crystal, system, method, remark, average initial-state O 1s core-level binding energy shift relative to the same atoms in the defect-free structure [eV]
In-Zn-O in the amorphous phase (In:Zn at. ratio 5:1), "13 O atoms (those within 4 Å of the defect) at an O vacancy (charge 0; the missing O was bonded to 2 In and 1 Zn; nearest metals In at 1.2 Å, In at 2.1 Å, Zn at 2.2 Å, Zn at 3.1 Å and In at 3.4 Å)", r2SCAN, not checked against measurements; a learned potential made the glass, 0.11
Ga-Zn-O in the amorphous phase (Ga:Zn at. ratio 1:2), "12 O atoms (those within 4 Å of the defect) at an O vacancy (charge +2; the missing O was bonded to 1 Ga and 3 Zn; nearest metals Zn at 2.1 Å, Ga at 2.3 Å, Zn at 2.5 Å, Zn at 2.7 Å and Zn at 2.9 Å)", r2SCAN, "not checked against measurements; a learned potential made the glass; includes a lasting rearrangement of the glass; without the cell's charged background, about 0.2 eV higher per unit of positive charge", 0.25